| Compound | Theory | Remark | Result |
|---|---|---|---|
| single-layer ZrS3 on an Al(111) electrode | r²SCAN+rVV10 with HSE06 band edges | this method failed a lab check: a barrier's change between two contacts, against spectra | electron barrier 0.0777 eV; hole barrier 1.95 eV |
| single-layer PdSe2 on an IrTe2 electrode | r²SCAN+rVV10 with HSE06 band edges | this method failed a lab check: a barrier's change between two contacts, against spectra | electron barrier 1.19 eV; hole barrier 1.06 eV |
| CuZn(110) on HfO2(100) (polar orthorhombic hafnia structure) | r²SCAN+rVV10 with HSE06 band edges | - | electron barrier 1.73 eV |
| P4/mmm FeNi(100) on Pm-3m RbCaF3(110) | r²SCAN+rVV10 with HSE06 band edges | this method failed a lab check: a barrier's change between two metals on one substrate | electron barrier 2.50 eV; hole barrier 6.22 eV |